Computed values

DFT (r2SCAN) gives rhombohedral AlIn2LuSe6 (space group R3) (remark: doubtful) a static dielectric constant ε_0 of 20.8.
r2SCAN+D3(BJ)-ATM gives orthorhombic CaO2 (space group Pna21) ((001) biaxial strain, ε_∥ = -3%, ε_⊥ = 0) a static dielectric constant ε_0 of 7.9.
DFT-PBEsol gives orthorhombic CsNa2O6RbTi2 (space group Amm2) (ε_[100] = +3.6%, uniaxial) a static dielectric constant ε_0 of 12.9.
r2SCAN+D3(BJ)-ATM predicts that orthorhombic Ga2O4Sr (space group Pnma) has a static dielectric constant ε_0 of 14.6. Measurements on Ga2O4Sr (phase not stated) find a static permittivity of 9.2 (ceramic, at microwave frequency, sintered at 1275 C).
DFT-PBEsol gives rhombohedral ClHN2Sr4 (space group R-3m) a static dielectric constant ε_0 of 17.9.
DFT-PBEsol predicts that tetragonal Al3CuP2S2 (space group P-4m2) (remark: doubtful) has a static dielectric constant ε_0 of 9.9.
DFT-PBEsol gives tetragonal In2Te5 (space group I4/m) (remark: doubtful) a static dielectric constant ε_0 of 24.5.
DFT-PBEsol predicts that trigonal InN6Sc4Y (space group P-3m1) (remark: doubtful) has a static dielectric constant ε_0 of 57.6.
DFT-PBEsol gives SrHfO3 (space group R-3) (+2% biaxial strain in the (0001) plane) a static dielectric constant ε_0 of 14.2. When unstrained SrHfO3 (Pnma) is measured, the static permittivity is 31 (ceramic, at 1 MHz).
DFT-PBEsol predicts that monoclinic AlGaN4Sc2 (space group C2/m) ((001) biaxial strain, ε_∥ = +2.4%, ε_⊥ = 0) has a static dielectric constant ε_0 of 49.3.
DFT-PBEsol predicts that rhombohedral HfO6TiZn2 (space group R3) has a static dielectric constant ε_0 of 36.1.
DFT-PBEsol predicts that triclinic BeGeNa2SSe3 (space group P1) (-1.5% biaxial strain parallel to (001)) has a static dielectric constant ε_0 of 10.4.
DFT-PBEsol predicts that monoclinic Al2Ga2O8Ti (space group C2/m) has a static dielectric constant ε_0 of 34.7.
DFT-PBEsol gives orthorhombic-I ZrO2 (space group Pbca) a static dielectric constant ε_0 of 25.0. When ZrO2 (phase not stated) is measured, the static permittivity is 25.
DFT-PBEsol predicts that In2SnI4 (space group C2/m) has a static dielectric constant ε_0 of 21.0.
DFT-PBEsol predicts that tetragonal N2SnSr (space group I-42d) (remark: doubtful) has a static dielectric constant ε_0 of 15.9.